DFT results

Q: What does HISS give for Li on Ga's site in β-Ga2O3 (C2/m) (on the Ga site with 4 O neighbours at a mean 1.84 Å, net spin 3 μB at charge +1 and 2 μB at charge 0, in a metastable form at charge 0) (remark: the spin is unsure; such values missed their lab check)?
A: The Franck–Condon shift d_FC in charge state +1, from the geometry of charge state 0 is 1.43 eV, the electron–phonon coupling strength (Huang–Rhys factor) in charge state +1, from the geometry of charge state 0 is 34, the effective phonon energy ħΩ in charge state +1, along the +1/0 configuration coordinate is 38 meV, the Franck–Condon shift d_FC in charge state 0, from the geometry of charge state +1 is 1.43 eV, the electron–phonon coupling strength (Huang–Rhys factor) in charge state 0, from the geometry of charge state +1 is 30 and the effective phonon energy ħΩ in charge state 0, along the +1/0 configuration coordinate is 42 meV.

Q: What does LAK on r²SCAN geometries give for an O atom (bonded to 1 In, 1 Ga and 1 Zn; 2.59 Å from the defect) at an O vacancy holding one H (charge -1; as H on metal; the missing O was bonded to 1 In, 1 Ga and 2 Zn; nearest metals Ga at 1.9 Å, Zn at 2.1 Å, In at 2.3 Å, Ga at 2.4 Å and Zn at 2.5 Å) in amorphous phase of InGaZnO4 (270 K/ps quench) (remark: such values missed their lab check; a learned potential made the glass; metals trap two of the electrons, and in HSE06 such forms are almost never as stable as charge +1)?
A: The ¹⁷O C_Q is 4.54 MHz.